Simulation summary

| Compound | Space group | System | Functional | Remark | Result |
|---|---|---|---|---|---|
| Al(C2H5)3* + CuCl* → Al(C2H5)3Cl* + Cu* on Al/Cu-terminated θ-CuAl2(101) | - | - | rev-vdW-DF2 | this method missed its lab check; the path's real top is probably higher; only an estimate, as no saddle converged | activation barrier with respect to the separately adsorbed reactants 0.97 eV |
| amorphous indium gallium zinc oxide with an atomic ratio of In:Ga:Zn = 1:3:2 | - | Zn atom (bonded to 3 O and 1 H; to 3 O without the defect; 2.00 Å from the defect) at interstitial H (charge -1; as H on metal; nearest metals Zn at 1.8 Å, In at 2.0 Å, Zn at 2.0 Å, Ga at 3.1 Å and Zn at 3.6 Å) | HSE06 on r2SCAN geometries | such values missed their lab check; a learned potential made the glass; usually not the lowest form at this charge; includes a lasting rearrangement of the glass | electric quadrupole interaction constant C_Q(⁶⁷Zn) -44.7 MHz |
| Nb4N3 | I4/mmm | Re on Nb's site, the lowest of the inequivalent sites, rich limits set by the pure elements or spontaneous vacancies, ignoring other compounds | optB86b-vdW on r2SCAN geometries | not checked against measurements | Re impurity formation energy in the Nb-rich limit, referenced to bulk Re 2.06 eV; Re impurity formation energy in the N-rich limit, referenced to bulk Re 0.05 eV |
| SiO2(101) (α-cristobalite, 4.9 single silanols/nm²) | - | band of the bend of OH bonded to Si (3 modes per cell) at the reacting site after the step O-H* + Mo(NMe2)4 → O-Mo(NMe2)3* + HNMe2, supercell cross-section 1.6 nm² | DFT (PBEsol) | such values missed their lab check in r2SCAN+rVV10; the product may have lower forms | intensity-weighted band center in the harmonic approximation 1036 cm^-1 |
| hydroxylated monoclinic HfO2(-111) surface with terminal and bridging OH densities of 2.3 and 2.3 nm⁻², respectively | - | reaction O-Hf(C5H5)(NMe2)2* + O → O-HfO(C5H5)(NMe2)* + NMe2 (ligand's substitution by a radical; following O-H* + HfCp(NMe2)3 → O-Hf(C5H5)(NMe2)2* + HNMe2; the grafted Hf is bonded to two O of the surface), periodic surface cell, 1.31 nm² | RPBE//r2SCAN+rVV10 | not checked against measurements; other bonds change too | reaction energy from separated reactants to separated products -3.89 eV |
| O diffusion along the coincidence interface of Ru(0001) with Ti-terminated TiN(111) | - | matched at 16:13 surface cells, rotated by 13.9°, TiN strained by 0.3% and 0.3% | RPBE | the same calculation in r2SCAN missed its lab check; an idealized interface | ΔE_sub of O relative to the most stable O state there 1.20 eV; relative stability of the O interstitial (energy above the lowest-energy O state there) 0.00 eV |
| Ge(001)-(2×1)-H surface | - | reaction BH3(g) + H* → BH2* + H2(g) (exchange with a surface group; the two bonds swap partners) at a surface Sn atom next to Ge, periodic surface cell, 2.56 nm² | HSE06-D3(BJ)//r2SCAN+rVV10 | not checked against measurements | pre-reaction adsorption energy, negative when bound -1.05 eV; reaction energy from separated reactants to separated products 0.01 eV; E(adsorbed products) − E(separated reactants), before desorption -0.01 eV; desorption energy of the gaseous product 0.02 eV |
| MgZnO2 | Pmc21 | substitutional carbon impurity at the oxygen site (C_O), ordered alloy, 2a site coordinated by 2 Mg and 2 Zn at an average distance of 1.98 Å | DD-RSH-CAM | - | nearest-neighbour C–O distance, charge state +2 1.27 Å; off-centre displacement of the C atom at charge +2 2.40 Å; nearest-neighbour C–Zn distance, charge state 0 2.02 Å; off-centre displacement of the C atom at charge 0 0.15 Å; nearest-neighbour C–Zn distance, charge state -1 1.97 Å; off-centre displacement of the C atom at charge -1 0.10 Å |
| Zn2SnO4 | P4122 | K on Zn's site, on the 4c site with 4 O neighbours at a mean 1.99 Å | HSE06 hybrid DFT | a lower state may be missing; a charge may not be stable; the host's gap may be too narrow; not checked against measurements | (+1/0) donor level above the valence band 0.56 eV; (+1/0) donor level below the conduction band 2.75 eV; (0/−1) acceptor level above the valence band 0.67 eV; (0/−1) acceptor level below the conduction band 2.64 eV |
| an O vacancy with added N near the interface of amorphous SiO2 on amorphous InGaZnO4 | - | 6.4 Å into the amorphous InGaZnO4 from interface 1 | HSE06 hybrid DFT | one site in one model; shallow levels aren't counted; the defect moves or rebonds away from this site; includes a wider rearrangement of the stack; a more oxidized form may be more stable | stable charge state q at E_F = E_V (amorphous InGaZnO4) 5 e |
| HfZrO4 | Pc | S on O's site, on the O site with 1 Hf + 2 Zr neighbours at a mean 2.11 Å, net spin 0 μB at charge 0 and 1 μB at charge -1, in a metastable form at charge 0 | DD-r2SCAN | - | configuration coordinate displacement ΔQ for the 0/-1 transition 1.99 amu^½ Å; largest single-atom relaxation between charge states 0 and -1 0.18 Å |
| the reaction HCl* → Cl* + H* on Ni(111) | - | - | optB88-vdW//rev-vdW-DF2 | the same calculation in rev-vdW-DF2 missed its lab check; the path may rise further; only an estimate, as no saddle converged | activation energy from the adsorbed reactant 0.05 eV; E_a,app (from the gas-phase reactant) -0.21 eV |
| carbon-doped P6₃mc InN with 1.39% substitution on the indium sublattice (4.5×10²⁰ dopant atoms/cm³) | - | periodic neutral doping, host r2SCAN lattice, single mirror plane at the site, without spin-orbit coupling | LAK on r2SCAN geometries | the same calculation in HSE06 missed its lab check | calculated bandgap shift of the undoped host with the same number of added electrons and a uniform compensating background -0.009 eV; blue shift of the absorption edge of the undoped host at the same electron concentration in jellium 1.274 eV; optical effective mass for the same electron doping modelled by a uniform neutralising background instead of dopants 0.325 m_e; unscreened Drude plasma energy with the dopants replaced by jellium at the same free-electron density 1.37 eV |
| one Mn adatom on H/Si(100)-(2×1) with H–Si–Si–H dimers | - | reactive adsorption included | DFT (PBEsol) | the same calculation in r2SCAN+rVV10 missed its lab check; an atom lies within the surface; it reacts with the surface, and a lower structure may well be missing | adsorption energy relative to the isolated gas-phase atom (positive = exothermic) 3.00 eV |
| amorphous In-Zn oxide (In:Zn = 1:2) | - | O atom (bonded to 4 Zn; 2.94 Å from the defect) at an O vacancy (charge 0; the missing O was bonded to 2 In and 2 Zn; nearest metals In at 1.7 Å, Zn at 2.1 Å, Zn at 2.4 Å, In at 2.6 Å and Zn at 3.2 Å) | r2SCAN meta-GGA | such values missed their lab check; a learned potential made the glass; it may ionize in a larger cell | ¹⁷O quadrupole coupling C_Q (eQV_zz/h) 2.33 MHz; EFG tensor asymmetry 0.80 |
| free-standing fluorite-type CeO2 (Fm-3m) nanosheet with (100) faces and 6 cation layers | - | with 1 × (2 N in place of 3 O) per side per cell, in-plane cell area 29 Å² | HSE06 on r2SCAN+rVV10 geometries | this method missed its lab check; the k-mesh can miss a band edge | ionisation energy I from bulk E_v (mean of top and bottom faces) 6.21 eV |
| β-Si3N4(0001) with 6.0 NH2 and 6.0 NH per nm² | - | etch step (*N)2(*NH)SiF + HF(g) → (*N)2SiF2···*NH2 (HF adding across the Si-N back bond (to *NH); biaxially strained by -2%), 1.44 nm² cell | transition-state theory on r2SCAN+rVV10 | this method missed its lab check on barriers; a lower path may exist | log10 of the rate constant in s⁻¹ for reaction from the adsorbed state at 25 °C -13.5; log10 of the rate constant in s⁻¹ for reaction from the adsorbed state at 250 °C -2.3; log10 of the rate constant in s⁻¹ for reaction from the adsorbed state at 600 °C 3.7 |
| pre-reaction complex of the gas-phase oxygen-atom transfer RuCl2(CO)2 + N2O → RuOCl2(CO)2 + N2 | - | singlet spin state | r2SCAN-D4//ωB97X-D3(BJ) | not checked against measurements | relative enthalpy at 298 K (vs. separated reactants) -37.7 kJ/mol |
| interfacial Ag at coincident Ru(0001)/3C-SiC(111) (Si-terminated) | - | area per solute 0.76 nm², supercell with 4:3 surface cells, rotation angle 30°, in-plane strains in SiC of 1.4% and 1.4% | r2SCAN meta-GGA | this method missed its lab check; an idealized interface, with no sites tried inside the SiC; includes a transfer of charge that parted faces wouldn't have | Rice-Wang change in work of separation per solute atom, solute on the SiC fracture surface (negative if embrittling) -0.81 eV; solute effect on work of separation, ΔW_sep per unit area, solute on the SiC cleavage surface -0.17 J/m2 |
| SnS2 | P-3m1 | 1T polytype, in tension along [2-1-10], other stresses relaxed | r2SCAN+rVV10 | - | transverse strain perpendicular to the loading direction and to [01-10] at 1% tensile strain -0.3 %; transverse strain perpendicular to the loading direction and to [01-10] at 2.5% tensile strain -0.8 %; transverse strain perpendicular to the loading direction and to [01-10] at 5% tensile strain -1.8 %; transverse strain perpendicular to the loading direction and to [01-10] at 7.5% tensile strain -2.7 %; transverse strain perpendicular to the loading direction and to [01-10] at 10% tensile strain -3.7 %; transverse strain perpendicular to the loading direction and to [01-10] at 12.5% tensile strain -4.4 % |
| added Li atom in a-W39Si23N38 | - | largest interstitial voids as initial sites, relaxed, arithmetic mean over sites | r2SCAN meta-GGA | a learned potential made the glass | Bader effective charge of Li at its stable site, positive for electron loss 0.87 e; volume of the Bader basin of Li at its resting site 3.1 Å3; magnetic moment of Li at its equilibrium site 0 Bohr magnetons; nearest-neighbour distance from Li at its equilibrium position 1.95 Å |
| Al3Sc | Pm-3m | free-standing 1.3 nm thick (110) film, 9 atomic layers, both faces Al-terminated, with 4.2 N atoms/nm² adsorbed in an ordered layer on the top face, 300 K, current along [1-10] | PBEsol on rescaled r2SCAN geometries | not checked against measurements | width-normalized ballistic conductance at ΔE_F = -0.2 eV 4.28 G₀/nm; width-normalized ballistic conductance at ΔE_F = -0.1 eV 4.68 G₀/nm; width-normalized ballistic conductance at ΔE_F = +0.1 eV 4.94 G₀/nm; width-normalized ballistic conductance at ΔE_F = +0.2 eV 4.95 G₀/nm |
| •N≡Ga3 dangling bond with an added F, near the interface of Al2O3 on Al0.25Ga0.75N(0001) | - | interface 2 (Al2O3 on N-polar Al0.25Ga0.75N(000-1)), 1.2 Å into the Al0.25Ga0.75N | HSE06 hybrid DFT | one site in one model; the site was built around H, so may be tight; a lower structure may be missing; the passivant doesn't stay bonded at the defect; the defect moves or rebonds away from this site; its depth differs with its charge; not checked against measurements | detachment energy of fluorine as a free atom, with the charge state staying at -1 2.87 eV; energy cost of removing the bound F as a free atom with E_F at mid-gap of Al0.25Ga0.75N 2.87 eV; binding energy with respect to free atomic fluorine for a Fermi level at the Al0.25Ga0.75N conduction-band edge (positive means favourable) 4.65 eV |
| BH2 coadsorbed with acac on Ir(111) (acac preadsorbed at 3.1 nm⁻²) | - | 1.61 nm² cell, acac: acetylacetonate | optB88-vdW//rev-vdW-DF2 | the same calculation in rev-vdW-DF2 missed its lab check on clean surfaces; the layer rearranges into a lower form than its reference; an adsorbed state may be short-lived; the layer has a lower arrangement that the search missed; the search may have missed a lower arrangement of the layer; the clean surface's cell may differ in width | ΔΔE_ads vs. clean surface (positive = weaker binding) 0.35 eV |
| Pca2_1 Hf0.5Zr0.5O2(111) ferroelectric capacitor with Rh(111) electrodes under short-circuit boundary conditions | - | 6 cation planes thick, ordered alloy, fcc Rh strained to fit the film, abrupt single-domain model, polarization counted from cubic fluorite, with 1/2 N added for each outermost cation at its top interface, polarized away from the top interface | TASK on r2SCAN+rVV10 geometries | not checked against measurements | top-interface n-type SBH change from its stoichiometric value 0.66 eV |
| a-InGaO (In:Ga = 1:2) | - | Ga atom (bonded to 4 O; 2.95 Å from the defect) at an O vacancy (charge 0; the missing O was bonded to 3 In and 1 Ga; nearest metals In at 1.7 Å, Ga at 2.1 Å, In at 2.3 Å, In at 2.4 Å and Ga at 3.0 Å) | r2SCAN meta-GGA | not checked against measurements; a learned potential made the glass; with the core hole its sign may differ | ΔE_B(Ga 1s, initial state) with respect to the pristine-film Ga average 0.25 eV; initial-state Ga 1s core-level binding energy shift relative to the same atom in the defect-free structure 0.14 eV |
| amorphous In-Ga-Zn oxide (In:Ga:Zn = 2:1:3) | - | In atom (neighbours O at 2.07, 2.14, 2.14, 2.20, 2.23 and 2.62 Å; nearest metal Zn at 2.86 Å; 2.53 Å from the defect) at interstitial H (charge +1; as a hydroxyl; nearest metals Zn at 2.4 Å, In at 2.5 Å, Zn at 2.7 Å, In at 2.7 Å and Ga at 3.0 Å) | LAK on r2SCAN geometries | such values missed their lab check, which had only other elements; a learned potential made the glass; includes a lasting rearrangement of the glass | ¹¹⁵In quadrupolar coupling constant C_Q -193 MHz; EFG tensor asymmetry 0.45 |
| a-GaZnO (Ga:Zn = 5:1) | - | O atom (neighbours Ga at 1.81 Å (which has 4 O), Ga at 1.83 Å (4 O), Zn at 2.08 Å (5 O); 2.68 Å from the defect) at an O vacancy (charge 0; the missing O was bonded to 3 Ga; nearest metals Ga at 1.6 Å, Ga at 1.7 Å, Ga at 2.3 Å, Ga at 3.2 Å and Ga at 3.3 Å), 1 eV broadening applied, energy calibrant: measured ZnO peak | r2SCAN with half a core hole | not checked against measurements; a learned potential made the glass; includes a lasting rearrangement of the glass | O K-edge absorption intensity at the top of peak 1 of 5 (as a cross section) 0.90 Mb; cross section at the 2nd of 5 maxima in the O K-edge NEXAFS 0.88 Mb; O K-edge NEXAFS cross section at the 3rd of 5 maxima 0.73 Mb; maximum cross-section of the 4th of 5 peaks in the O K-edge absorption spectrum 0.64 Mb; maximum cross-section of the 5th of 5 peaks in the O K-edge absorption spectrum 0.58 Mb |
| WN | Pm-3m | migration of the sodium interstitial | r2SCAN meta-GGA | - | Bader charge of Na in the lowest-energy configuration 0.80 e; magnetic moment of Na in the lowest-energy state 0 Bohr magnetons; relaxation volume in the lowest-energy state 5.5 Å3; shortest Na-N distance in the lowest-energy state 2.12 Å |
| clean anatase TiO2(101) surface | - | ordered monolayer of the carboxylic acid C12H22O2 (R-COOH → RCOO* + H*, R = undec-10-enyl, H* on a surface anion), surface density 3.45 molecules per nm², 2 in each cell | rev-vdW-DF2 | - | number of gauche defects in the tails 0 per cell; avg. no. of bonds to substrate 1.5 per molecule; mean d(O_mol–Ti_surf) 2.04 Å |
| amorphous indium gallium zinc oxide with an atomic ratio of In:Ga:Zn = 3:2:1 | - | O atom (bonded to 2 In, 1 Ga and 1 Zn at 1.83 to 2.20 Å), defect-free, melt-quenched sample 4 | r2SCAN meta-GGA | such values missed their lab check; a learned potential made the glass | ¹⁷O quadrupole coupling C_Q (eQV_zz/h) -2.78 MHz; EFG tensor asymmetry 0.07 |
| the aqueous cleavage of the Si-Si bond of SiH3-SiH3 (a cluster model of silicon) by NH2O⁻ | - | 3 further explicit waters, etchant at 1 mol/L, associative path | ωB97M-V/SMD//B3LYP-D4 | this method missed its lab check; the vibrations don't confirm a saddle | electronic energy of the second transition state relative to the separated reactants (Si-O forms and Si-Si breaks) -4.9 kJ/mol |